First-principles data

formula & symmetry & case & method & result & experimental value \\
\hline
ZrHf3O8 & Cmmm & on the lattice of ZrTi3O8 & PBE+U & theoretical E$_g$ 4.14 eV & - \\
Ge5Si7 & P3m1 & -1% biaxial strain in the (10-10) plane & HSE06 hybrid DFT & theoretical minimum direct band gap 0.887 eV & - \\
baddeleyite-type TiO$_2$ & P2$_1$/c & - & SevenNet-0 (machine-learned potential) & E$_{form}$ -3.03 eV atom⁻¹ & TiO2 (phase not stated): formation enthalpy -944.7 kJ/mol (298 K) \\
trigonal Zn$_2$Fe$_2$Ir$_2$O$_9$ & P$\bar{3}$c1 & - & PBE+U & magnetic moment per atom 0.53 μB/atom & - \\